{"compound": "Ca2CuGa7", "space_group": "#115", "method": "r²SCAN", "shortest Ga–Ga distance [Å]": 2.48, "NN Cu–Ga separation [Å]": 2.52, "NN Ca–Ga separation [Å]": 3.19}
{"compound": "La2IrPdCu", "space_group": "#129", "method": "r²SCAN", "electric field gradient Vzz at Pd [×10²¹ V/m²]": -9.15, "Pd quadrupolar asymmetry parameter ηQ": 0.00, "abs(CQ) for Pd [MHz]": 146, "highest Pd NQR frequency [MHz]": 43.8, "electric field gradient Vzz at Cu [×10²¹ V/m²]": 1.68, "Cu quadrupolar asymmetry parameter ηQ": 0.00}
{"compound": "Sr2IrZn", "space_group": "#38", "method": "r²SCAN", "Ir 5d PDOS per atom integrated over occupied states": 8.8, "Ir 5d-band center vs. EF (occupied states) [eV]": -1.77, "Zn 3d PDOS per atom integrated over occupied states": 10, "Zn 3d-band center vs. EF (occupied states) [eV]": -7.31}
{"compound": "LaMn2SiC", "space_group": "#63", "method": "r²SCAN", "magnetic moment [μ_B/atom]": 0.0}
{"compound": "Pd8CuAu3", "space_group": "#1", "method": "r²SCAN", "resistivity–mean free path product along the worst axis [×10⁻¹⁶ Ω m²]": 13.1, "spin polarization of the current [%]": 34}
{"compound": "Ti2VAl3", "space_group": "#65", "method": "r²SCAN", "Bader partial charge averaged over Ti sites [e]": 0.83, "Bader partial charge averaged over V sites [e]": 0.11, "Bader partial charge averaged over Al sites [e]": -0.59}
{"compound": "ScPtAlSi", "space_group": "#36", "method": "r²SCAN", "Sc-3d N(EF) per eV per Sc atom": 0.49, "Pt-5d N(EF) per eV per Pt atom": 0.10, "Al-3p N(EF) per eV per Al atom": 0.13, "Si-3p N(EF) per eV per Si atom": 0.13}
{"compound": "Mo4Fe2C", "space_group": "#227", "method": "r2SCAN+SOC", "orbital contribution to the Fe magnetic moment with spins oriented along the a axis [μB]": 0.064}
{"compound": "Cd2V2O7", "space_group": "#12", "method": "r²SCAN", "elastic stiffness constant C44 [GPa]": 45.7, "elastic stiffness constant C55 [GPa]": 38.5, "elastic stiffness constant C66 [GPa]": 25.9, "elastic stiffness constant C15 [GPa]": 4.7, "elastic stiffness constant C25 [GPa]": 20.0, "elastic stiffness constant C35 [GPa]": 8.8}
{"compound": "Hf3Zr3MnSb2", "space_group": "P-62m", "method": "r²SCAN", "mean atoms-in-molecules (AIM) basin volume for Hf [Å³]": 18.5, "mean atoms-in-molecules (AIM) basin volume for Zr [Å³]": 17.6, "mean atoms-in-molecules (AIM) basin volume for Mn [Å³]": 22.6, "mean atoms-in-molecules (AIM) basin volume for Sb [Å³]": 30.8}
{"compound": "RbHgSnTe3", "space_group": "#63", "method": "r2SCAN+rVV10", "Hg-5d N(EF) per eV per Hg atom": 0.016, "Sn-5s N(EF) per eV per Sn atom": 0.47, "Sn-5p N(EF) per eV per Sn atom": 0.079, "Te-5s N(EF) per eV per Te atom": 0.003, "Te-5p N(EF) per eV per Te atom": 0.55}
{"compound": "HfZn5", "space_group": "#65", "method": "r²SCAN", "elastic stiffness constant C44 [GPa]": 54.8, "elastic stiffness constant C55 [GPa]": 55.0, "elastic stiffness constant C66 [GPa]": 75.5}
{"compound": "Cs2Ag2SrI6", "space_group": "#12", "method": "r2SCAN+rVV10", "NN Ag–I separation [Å]": 2.72, "NN Sr–I separation [Å]": 3.23, "NN Cs–I separation [Å]": 3.83}
{"compound": "MnPtPaO6", "space_group": "#15", "method": "r²SCAN", "Bader partial charge averaged over Mn sites [e]": 1.86, "Bader partial charge averaged over Pt sites [e]": 1.55, "Bader partial charge averaged over Pa sites [e]": 2.94, "Bader partial charge averaged over O sites [e]": -1.06}
{"compound": "Yb3Ir3Ga8", "space_group": "#71", "system": "recoil-free γ-ray resonance absorption by iridium-193", "method": "r²SCAN", "average isomer shift relative to Ir metal [mm/s]": -0.28}
{"compound": "Mg3Ir3CuGa2", "space_group": "#189", "method": "r²SCAN", "resistivity–mean free path product along the worst axis [×10⁻¹⁶ Ω m²]": 15.6}
{"compound": "Pt3Bi2Se2", "space_group": "#199", "method": "r²SCAN", "electric field gradient Vzz at Bi [×10²¹ V/m²]": 31.6, "Bi quadrupolar asymmetry parameter ηQ": 0.00, "abs(CQ) for Bi [MHz]": 322, "highest Bi NQR frequency [MHz]": 53.7, "electric field gradient Vzz at Se [×10²¹ V/m²]": -4.25, "Se quadrupolar asymmetry parameter ηQ": 0.00}
{"compound": "CaYPdPt", "space_group": "#38", "method": "r²SCAN", "NN Pd–Pt separation [Å]": 2.80, "NN Ca–Pt separation [Å]": 2.96, "NN Y–Pt separation [Å]": 2.96}
{"compound": "NbNi2Pt2", "space_group": "C2/c", "method": "r²SCAN", "NN Nb–Ni separation [Å]": 2.57, "NN Ni–Pt separation [Å]": 2.59}
{"compound": "Rb3ZrSe3", "space_group": "#12", "method": "HSE", "theoretical band gap Eg [eV]": 1.0}
{"compound": "Ag2SnF7", "space_group": "#15", "method": "r2SCAN shifted to the HSE06 gap", "n(0)": 2.71, "high-frequency dielectric constant": 7.35, "birefringence in the long-wavelength limit": 2.331, "birefringence Δn at 589 nm": 1.051, "direct absorption onset at α = 1 μm⁻¹ [eV]": 0.84, "theoretical offset of the absorption onset above the band gap [eV]": 0.09}
{"compound": "Zr4AsN3", "space_group": "P63/mmc", "method": "r²SCAN", "NN Zr–N separation [Å]": 2.28, "NN Zr–As separation [Å]": 2.72}
{"compound": "ordered LaMg0.25Zn0.75", "space_group": "#47", "method": "r²SCAN", "mean atoms-in-molecules (AIM) basin volume for La [Å³]": 27.5, "mean atoms-in-molecules (AIM) basin volume for Mg [Å³]": 23.7, "mean atoms-in-molecules (AIM) basin volume for Zn [Å³]": 28.9}
{"compound": "Sc6NiPd5", "space_group": "#71", "method": "r²SCAN", "NN Sc–Ni separation [Å]": 2.78, "NN Sc–Pd separation [Å]": 2.81}
{"compound": "Y3Ni4Si4", "space_group": "#71", "method": "r²SCAN", "reflectance at a wavelength of 450 nm [%]": 48, "reflectance at a wavelength of 550 nm [%]": 45, "reflectance at a wavelength of 633 nm [%]": 48, "reflectance at a wavelength of 650 nm [%]": 48}
{"compound": "Li3BiMg2O6", "space_group": "#12", "method": "r²SCAN", "electric field gradient Vzz at Bi [×10²¹ V/m²]": 9.13, "Bi quadrupolar asymmetry parameter ηQ": 0.51, "abs(CQ) for Bi [MHz]": 93.2, "highest Bi NQR frequency [MHz]": 15.2, "electric field gradient Vzz at Mg [×10²¹ V/m²]": 0.38, "Mg quadrupolar asymmetry parameter ηQ": 0.14}
{"compound": "La2Co3RuSi4", "space_group": "#115", "method": "r²SCAN", "La-5d N(EF) per eV per La atom": 0.76, "La-4f N(EF) per eV per La atom": 0.075, "Co-3d N(EF) per eV per Co atom": 0.64, "Ru-4d N(EF) per eV per Ru atom": 0.44, "Si-3p N(EF) per eV per Si atom": 0.30}
{"compound": "Ba3CdRe2O9", "space_group": "#164", "method": "r²SCAN", "effective mass of conduction electrons within the a–b plane [mₑ]": 1.4, "electron effective mass me* along the c direction [mₑ]": 3.3}
{"compound": "HfGeSe4", "space_group": "#36", "method": "r2SCAN+rVV10 shifted to the HSE06 gap", "refractive index along the a axis at 589 nm": 3.68, "index of refraction for b-polarized light (589 nm)": 3.05, "refractive index nc at 589 nm": 3.59}
{"compound": "La2MgPt3P4", "space_group": "#115", "method": "r²SCAN", "absorption cross section per unit volume of a small sphere in water from 400 to 700 nm [μm²/μm³]": 14, "absorption cross section per unit volume of a small sphere in water from 700 to 1350 nm [μm²/μm³]": 7.0}
{"compound": "BaBi3Fe3TiO12", "space_group": "R3", "method": "r2SCAN+U", "ab-plane hole mass [mₑ]": 6.8, "c-axis hole mass mh,c [mₑ]": 23}
{"compound": "Ba2Ag3Sn6", "space_group": "P-62m", "method": "r²SCAN", "Sn 5p PDOS per atom integrated over occupied states": 2.9, "Sn 5p-band center vs. EF (occupied states) [eV]": -2.78}